Calculated properties

formula  case  functional  remark  summed spin population Σρ(Hf) [electrons]  summed spin population Σρ(O) [electrons]  summed spin population Σρ(S) [electrons]  summed spin population Σρ(Sn) [electrons]
baddeleyite-type HfO2  complex of a substitutional S impurity at the O site and a substitutional Sn impurity at the Hf site (S_O–Sn_Hf), charge state +1, total spin 1/2, O site with CN = 3 (avg. O–Hf 2.08 Å), point group ≈ C1  PBEsol on HSE06 geometries  this charge is never the stable one  0.03  0.53  0.44  0.00